1. PtTa on amorphous Al2O3: r2SCAN with HSE06 band edges (remark: a learned potential made the glass; doubtful) hole barrier 4.065 eV
2. orthorhombic titanium digermanide (111) on top of PbFCl-type lanthanum fluorosulfide (001): r2SCAN+rVV10 with HSE06 band edges (remark: this method failed a lab check: a barrier's change between two metals on one substrate) electron barrier 0.00 eV, hole barrier 2.36 eV
3. Ti3Ca on top of alumina: r2SCAN (remark: a learned potential made the glass) work function of the parted electrode 2.761 eV, unrelaxed work of separation 2.739 J/m²
4. cubic NiMnSb(111) with a trigonal tantalum hemicarbide (0001) overlayer: r2SCAN+rVV10 work of separation 3.76 J/m², shortest distance across 2.46 Å, contact potential 1.22 eV